Calculated properties

With optB88-vdW, we obtain for substitutional Ti on the Sc site in Pd4Sc2LaMg (R-3m) (sublattice concentration 1/8) an electronic density of states near the Fermi level (within about 0.4 eV) of 0.677 states/eV per atom. Calculations on PdMgSr (Pnma) with DFT-LDA yield an electronic density of states near the Fermi level (within about 0.4 eV) of 0.435 states/eV per atom. With HSE06 hybrid DFT, we obtain for Hf2CSb (P63/mmc) an electronic density of states near the Fermi level (within about 0.4 eV) of 0.367 states/eV per atom. With r2SCAN+rVV10, we obtain for the neutral O vacancy in GaSc3O (P63/mmc) (periodic cell with 30 atoms) an electronic density of states near the Fermi level (within about 0.4 eV) of 0.844 states/eV per atom.